Computed values

- PtS2 (space group P-3m1), sheet, 3 layers: PET-OMat-S+D3(BJ) (machine-learned potential) cleavage energy Ecl 0.64 J/m^2
- 3R-MoSe2, freestanding sheet, 4-layer-thick film: PET-OMAD-S+D3(BJ) (machine-learned potential) cleavage energy Ecl 0.89 J/m^2
- VGe2As (space group R3m, rhombohedral), freestanding sheet, 1-layer slab: DFT (LDA) cleavage energy Ecl 0.73 J/m^2
- NiSe (space group P4/nmm, tetragonal), freestanding sheet, 4-layer-thick film: DFT (LDA) cleavage energy Ecl 0.62 J/m^2
- BiSbSeTe2 (space group C2/m), sheet, 2 layers: r²SCAN+D3(BJ) cleavage energy Ecl 0.32 J/m^2
- PtSnS2Se2 (space group C2/m, monoclinic), freestanding sheet, 2-layer-thick film: rev-vdW-DF2 cleavage energy Ecl 0.37 J/m^2
- V2Mo2Se3Te5 (space group Pm, monoclinic), freestanding sheet, 1-layer slab: PBE+D3(BJ) cleavage energy Ecl 0.71 J/m^2
- Sb2Se3 (space group Pnma, orthorhombic), freestanding sheet, 2-layer-thick film: PET-OMAD-S+D3(BJ) (machine-learned potential) cleavage energy Ecl 0.85 J/m^2